Computed values

hydroxylated monoclinic HfO$_{2}$ ($\bar{1}$11) facet with 2.3 terminal OH and 2.3 μ-OH groups per nm², surface Hf atom (bonded to 6 O, and to F of the adsorbate; 1.5 Å below the adsorbate-free surface's top heavy atom) beside reacted SiMe3F (split into C3H9Si (on O) and F (on Hf)), 0.76 nm⁻² coverage by r2SCAN+rVV10 (remark: other products may be lower) → d$_{min}$(Hf–O) 2.06 Å, longest Hf–O bond length 2.26 Å, Hf(surface)-F(adsorbate) bond distance 2.01 Å